Simulation summary

Calculations on diamond (Fd-3m) with 1.56% of the C atoms replaced by Bi (2.8×10²¹ cm⁻³) (periodic array of neutral dopants, at the undoped r2SCAN lattice, no spin-orbit coupling) with HSE06 on r²SCAN geometries (remark: not checked against measurements) yield a computed band gap of the pristine host of 5.295 eV.
Calculations on heavily doped AlP (F-43m) with 3.12% substitution of Al by Zn ([Zn] = 7.6×10²⁰ cm⁻³) (periodic array of neutral dopants, at the undoped r2SCAN lattice, no spin-orbit coupling) with LAK on r²SCAN geometries (remark: not checked against measurements) yield a computed band gap of the pristine host of 2.399 eV.
Calculations on cubic BN (F-43m) with Cd/(Cd+B) = 3.12% (2.7×10²¹ cm⁻³) (periodic array of neutral dopants, at the undoped r2SCAN lattice, no spin-orbit coupling) with HSE06 on r²SCAN geometries (remark: not checked against measurements) yield a computed band gap of the pristine host of 5.785 eV.
With HSE06 on r²SCAN geometries, we obtain for Si3Ge (P-4m2) with Mn on 6.25% of the Ge sites (7.5×10²⁰ cm⁻³) (ordered alloy, periodic array of neutral dopants, at the undoped r2SCAN lattice, no spin-orbit coupling) (remark: not checked against measurements) a computed band gap of the pristine host of 0.907 eV.
Calculations on heavily doped BP (F-43m) with 1.56% substitution of B by Be ([Be] = 6.7×10²⁰ cm⁻³) (periodic array of neutral dopants, at the undoped r2SCAN lattice, no spin-orbit coupling) with TASK on r²SCAN geometries (remark: not checked against measurements) yield a computed band gap of the pristine host of 1.479 eV.
With LAK on r²SCAN+rVV10 geometries, we obtain for 2H-phase WS2 (P63/mmc) with 1% N-for-S substitution (dopant concentration 3.7×10²⁰ cm⁻³) (bulk layered crystal, periodic array of neutral dopants, at the undoped r2SCAN+rVV10 lattice, no spin-orbit coupling) (remark: not checked against measurements) a computed band gap of the pristine host of 1.193 eV.
With HSE06 on r²SCAN geometries, we obtain for MgZnO2, Pmc2₁ phase, with 12.5% of Zn replaced by W (2.6 × 10^21 cm^-3) (ordered alloy, periodic array of neutral dopants, at the undoped r2SCAN lattice, site symmetry m, no spin-orbit coupling) (remark: not checked against measurements) a computed band gap of the pristine host of 3.845 eV.
Calculations on α-Ga2O3 (R-3c) with Sb on 1.56% of the Ga sites (6.5×10²⁰ cm⁻³) (periodic array of neutral dopants, at the undoped r2SCAN lattice, no spin-orbit coupling) with r2SCAN meta-GGA (remark: not checked against measurements) yield a computed band gap of the pristine host of 3.513 eV and a computed E_LUMO − E_HOMO of the doped cell over the sampled k-points of 1.210 eV.
With r²SCAN on r²SCAN+rVV10 geometries, we obtain for 2H-MoTe2 (P63/mmc) with P on 1.56% of the Te sites (4.1×10²⁰ cm⁻³) (bulk layered crystal, periodic array of neutral dopants, at the undoped r2SCAN+rVV10 lattice, no spin-orbit coupling) (remark: not checked against measurements) a computed band gap of the pristine host of 0.878 eV.
With r²SCAN on r²SCAN+rVV10 geometries, we obtain for 2H-phase MoS2 (P63/mmc) with 1.56% As-for-S substitution (dopant concentration 5.8×10²⁰ cm⁻³) (bulk layered crystal, periodic array of neutral dopants, at the undoped r2SCAN+rVV10 lattice, no spin-orbit coupling) (remark: not checked against measurements) a computed band gap of the pristine host of 1.030 eV.
Calculations on α-Ga2O3 (R-3c) with a 6.25% Mo fraction on the Ga sublattice (2.6×10²¹ cm⁻³) (periodic array of neutral dopants, at the undoped r2SCAN lattice, no spin-orbit coupling) with r2SCAN meta-GGA (remark: not checked against measurements) yield a computed band gap of the pristine host of 3.513 eV.
Calculations on β-Ga2O3 (C2/m) with Bi on 8.33% of the Ga sites (3.2×10²¹ cm⁻³) (periodic array of neutral dopants, site beside 6 O, at the undoped r2SCAN lattice, no spin-orbit coupling) with HSE06 on r²SCAN geometries (remark: not checked against measurements) yield a computed band gap of the pristine host of 4.151 eV and a computed E_LUMO − E_HOMO of the doped cell over the sampled k-points of 3.166 eV.
Calculations on In2O3 (Ia-3) with Re on 3.12% of the In sites (9.5×10²⁰ cm⁻³) (periodic array of neutral dopants, site beside 6 O, at the undoped r2SCAN lattice, site symmetry -3, no spin-orbit coupling) with TASK on r²SCAN geometries (remark: not checked against measurements) yield a computed band gap of the pristine host of 2.672 eV.
With LAK on r²SCAN geometries, we obtain for heavily doped InP (F-43m) with 1.56% substitution of P by Sn ([Sn] = 3.1×10²⁰ cm⁻³) (periodic array of neutral dopants, at the undoped r2SCAN+rVV10 lattice, no spin-orbit coupling) (remark: not checked against measurements) a computed band gap of the pristine host of 1.599 eV.
Calculations on heavily doped GaSb (F-43m) with 3.12% substitution of Sb by O ([O] = 5.5×10²⁰ cm⁻³) (periodic array of neutral dopants, at the undoped r2SCAN+rVV10 lattice, site symmetry 3m, no spin-orbit coupling) with TASK on r²SCAN geometries (remark: not checked against measurements) yield a computed band gap of the pristine host of 0.891 eV.
Calculations on Cd-doped 4H-SiC (P6₃mc, 3.0×10²¹ cm⁻³, 6.25% of C sites substituted) (periodic array of neutral dopants, site beside 4 Si (hexagonal), at the undoped r2SCAN lattice, site symmetry 3m, no spin-orbit coupling) with HSE06 on r²SCAN geometries (remark: not checked against measurements) yield a computed band gap of the pristine host of 3.137 eV.
With TASK on r²SCAN+rVV10 geometries, we obtain for 2H-phase WSe2 (P63/mmc) with 4.17% Ru-for-W substitution (dopant concentration 6.7×10²⁰ cm⁻³) (bulk layered crystal, periodic array of neutral dopants, at the undoped r2SCAN+rVV10 lattice, site symmetry mm2, no spin-orbit coupling) (remark: not checked against measurements) a computed band gap of the pristine host of 1.395 eV.
With LAK on r²SCAN geometries, we obtain for heavily doped AlAs (F-43m) with 3.12% substitution of As by Ge ([Ge] = 6.8×10²⁰ cm⁻³) (periodic array of neutral dopants, at the undoped r2SCAN lattice, no spin-orbit coupling) (remark: not checked against measurements) a computed band gap of the pristine host of 2.167 eV.
With LAK on r²SCAN geometries, we obtain for MgZnO2, Pmc2₁ phase, with 6.25% of Zn replaced by Zr (1.3 × 10^21 cm^-3) (ordered alloy, periodic array of neutral dopants, at the undoped r2SCAN lattice, no spin-orbit coupling) (remark: not checked against measurements) a computed band gap of the pristine host of 2.852 eV and a computed E_LUMO − E_HOMO of the doped cell over the sampled k-points of 0.849 eV.
With TASK on r²SCAN geometries, we obtain for heavily doped InSb (F-43m) with 3.12% substitution of Sb by P ([P] = 4.5×10²⁰ cm⁻³) (periodic array of neutral dopants, at the undoped r2SCAN+rVV10 lattice, no spin-orbit coupling) (remark: not checked against measurements) a computed band gap of the pristine host of 0.403 eV and a computed E_LUMO − E_HOMO of the doped cell over the sampled k-points of 0.345 eV.
With HSE06 on r²SCAN geometries, we obtain for cubic SiC (3C, F-43m) with 6.25% of the carbon atoms replaced by thallium (3.0×10²¹ cm⁻³) (periodic array of neutral dopants, at the undoped r2SCAN lattice, no spin-orbit coupling) (remark: not checked against measurements) a computed band gap of the pristine host of 2.223 eV.
Calculations on 2H-phase MoS2 (P63/mmc) with 2.08% Si-for-S substitution (dopant concentration 7.7×10²⁰ cm⁻³) (bulk layered crystal, periodic array of neutral dopants, at the undoped r2SCAN+rVV10 lattice, no spin-orbit coupling) with HSE06 on r²SCAN+rVV10 geometries (remark: not checked against measurements) yield a computed band gap of the pristine host of 1.489 eV and a computed E_LUMO − E_HOMO of the doped cell over the sampled k-points of 0.650 eV.
With HSE06 on r²SCAN geometries, we obtain for Zn2SnO4 (P4122), with 6.25% of Zn replaced by W (1.5 × 10^21 cm^-3) (periodic array of neutral dopants, site beside 6 O, at the undoped r2SCAN lattice, site symmetry 2, no spin-orbit coupling) (remark: not checked against measurements) a computed band gap of the pristine host of 3.226 eV.